Crystal; Symmetry; Functional; Result
V2MoS5Te; P3m1; PBEsol+DMFT; "largest local d moment surviving at long times in the paramagnet 0.668 Bohr magnetons; largest instantaneous d-shell magnetic moment 1.916 Bohr magnetons; mass enhancement factor 1.569"
Ni4CoMn; Pmm2; PBEsol+DMFT; "largest local d moment surviving at long times in the paramagnet 3.393 Bohr magnetons; largest instantaneous d-shell magnetic moment 3.589 Bohr magnetons"